| formula | case | method | remark | thermodynamic threshold (T = 0 K) [eV] |
|---|---|---|---|---|
| the gas-phase dissociative electron attachment e⁻ + SiH2ClBr → SiH2Cl + Br⁻ | - | B2GP-PLYP-D3(BJ)//ωB97X-D3(BJ) | not checked against measurements | 0.70 |
| dissociative (e,2e) reaction of gas-phase SbI3 leading to neutral SbI2 and the I⁺ ion | - | ωB97M-V//ωB97X-D3(BJ) | not checked against measurements | 12.25 |
| the gas-phase dissociative ionization e⁻ + SH(OMe) → SH + OCH3⁺ (rearranged) + 2 e⁻ | - | ωB97M-V//ωB97X-D3(BJ) | not checked against measurements | 9.71 |
| the gas-phase dissociative electron attachment e⁻ + CaMe2 → CaMe⁻ + CH3 | - | r2SCAN-D4//ωB97X-D3(BJ) | not checked against measurements | 1.17 |
| the gas-phase dissociative electron attachment e⁻ + AlF3 → AlF2 + F⁻ | - | ωB97M-V//ωB97X-D3(BJ) | not checked against measurements | 3.31 |
| reaction H2CS(g) + e⁻ → CH2⁺(g) + S(g) + 2e⁻ | - | CCSD(T)//ωB97X-D3(BJ) | not checked against measurements | 15.89 |
| the gas-phase dissociative ionization e⁻ + AlH2(NHMe) → AlH(NHMe) + H⁺ + 2 e⁻ | - | PBE0-D3(BJ)//ωB97X-D3(BJ) | not checked against measurements | 17.07 |
| the gas-phase dissociative ionization e⁻ + RhBr → Rh + Br⁺ + 2 e⁻ | - | B2GP-PLYP-D3(BJ)//ωB97X-D3(BJ) | not checked against measurements; includes a large, rough spin-orbit shift; a ground state's spin is unsure; an atom's spin-orbit lowering may be too small | 14.73 |
| gas-phase dissociative electron attachment e⁻ + GeMe3(OSiH3) → GeMe2(OSiH3)⁻ + CH3 | - | B2GP-PLYP-D3(BJ)//ωB97X-D3(BJ) | not checked against measurements | 1.63 |
| gas-phase dissociative ionization e⁻ + Sn(dmamp)2 → Sn(dmamp)⁺ + dmamp + 2 e⁻ | dmamp: 1-dimethylamino-2-methyl-2-propoxo | ωB97M-V//ωB97X-D3(BJ) | not checked against measurements | 9.41 |
| gas-phase dissociative ionization e⁻ + SnMe3Et → SnMe2Et + CH3⁺ + 2 e⁻ | - | ωB97M-V//ωB97X-D3(BJ) | not checked against measurements | 12.72 |
| dissociative electron attachment to gas-phase CoFCl2 yielding F⁻ and CoCl2 | - | CCSD(T)//ωB97X-D3(BJ) | not checked against measurements | -0.45 |
| AlH⁺ + NH2⁻ channel in the electron-impact ion-pair dissociation of gas-phase AlH(NH2) | - | B2GP-PLYP-D3(BJ)//ωB97X-D3(BJ) | not checked against measurements | 10.56 |
| the gas-phase dissociative ionization e⁻ + GaMe(dmae) → GaMe + dmae⁺ (rearranged) + 2 e⁻ | dmae: 2-dimethylaminoethoxo | PBE0-D3(BJ)//ωB97X-D3(BJ) | not checked against measurements | 7.75 |
| the gas-phase dissociative ionization e⁻ + AlMeF2 → AlF2 + CH3⁺ + 2 e⁻ | - | PBE0-D3(BJ)//ωB97X-D3(BJ) | not checked against measurements | 13.49 |
| EI fragmentation of gaseous Ir(OAc) to Ir⁺ (Ir(OAc) + e⁻ → Ir⁺ + OAc + 2e⁻) | - | CCSD(T)//ωB97X-D3(BJ) | not checked against measurements; a ground state's spin is unsure | 11.86 |
| gas-phase dissociative ionization e⁻ + BMe(OH) → B(OH) + CH3⁺ + 2 e⁻ | - | B2GP-PLYP-D3(BJ)//ωB97X-D3(BJ) | not checked against measurements | 12.17 |
| dissociative electron attachment to gas-phase Ta(GeH3)Cl4 yielding Cl⁻ and Ta(GeH3)Cl3 | - | ωB97M-V//ωB97X-D3(BJ) | not checked against measurements | 0.20 |
| gas-phase ion-pair formation e⁻ + WO2Et2 → WO2Et⁻ (rearranged) + C2H5⁺ + e⁻ | - | ωB97M-V//ωB97X-D3(BJ) | not checked against measurements | 8.10 |
| gas-phase dissociative ionization e⁻ + InMe2(CH2SiMe3) → InMe(CH2SiMe3) + CH3⁺ + 2 e⁻ | - | r2SCAN-D4//ωB97X-D3(BJ) | not checked against measurements | 12.56 |
| H atom elimination upon electron attachment to isolated GaH2(NH3) yielding GaH(NH3)⁻ as fragments held weakly together | - | B2GP-PLYP-D3(BJ)//ωB97X-D3(BJ) | not checked against measurements | 2.06 |
| dissociative (e,2e) reaction of gas-phase TaF3 leading to neutral TaF2 and the F⁺ ion | - | PBE0-D3(BJ)//ωB97X-D3(BJ) | not checked against measurements; a ground state's spin is unsure | 23.75 |
| gas-phase DEA channel ZnCl2(CO) + e⁻ → ZnCl2⁻ + CO | - | CCSD(T)//ωB97X-D3(BJ) | not checked against measurements | -0.84 |
| gas-phase ion-pair formation e⁻ + SbH2(SMe) → SbH2⁺ + SMe⁻ + e⁻ | - | PBE0-D3(BJ)//ωB97X-D3(BJ) | not checked against measurements | 9.39 |
| dissociative electron attachment to gas-phase InCl2(NiPr2) forming NiPr2⁻ and InCl2 | - | B2GP-PLYP-D3(BJ)//ωB97X-D3(BJ) | not checked against measurements | 1.77 |
| EI fragmentation of gaseous Ag(N2) to Ag⁺ (Ag(N2) + e⁻ → Ag⁺ + N2 + 2e⁻) | - | ωB97M-V//ωB97X-D3(BJ) | not checked against measurements | 7.26 |
| the gas-phase dissociative ionization e⁻ + Ru(CO)4(OH2) → Ru(CO)4⁺ + H2O + 2 e⁻ | - | PBE0-D3(BJ)//ωB97X-D3(BJ) | not checked against measurements | 7.75 |
| the gas-phase dissociative electron attachment e⁻ + ScI2 → ScI⁻ + I | - | r2SCAN-D4//ωB97X-D3(BJ) | not checked against measurements | 2.43 |
| dissociative electron ionisation of an isolated TeH(NCO) molecule into TeH⁺, neutral NCO and 2 outgoing electrons | - | PBE0-D3(BJ)//ωB97X-D3(BJ) | not checked against measurements | 11.48 |
| gas-phase dissociative ionization e⁻ + GeF(dmamp) → Ge(dmamp) + F⁺ + 2 e⁻ | dmamp: 1-dimethylamino-2-methyl-2-propoxo | B2GP-PLYP-D3(BJ)//ωB97X-D3(BJ) | not checked against measurements | 23.09 |
| gas-phase dissociative ionization e⁻ + ZnEt2(OH2) → ZnEt2 + H2O⁺ + 2 e⁻ | - | PBE0-D3(BJ)//ωB97X-D3(BJ) | not checked against measurements | 12.60 |
| gas-phase dissociative electron attachment e⁻ + Zr(NHMe)4 → Zr(NHMe)3 + NHMe⁻ | - | r2SCAN-D4//ωB97X-D3(BJ) | not checked against measurements | 3.41 |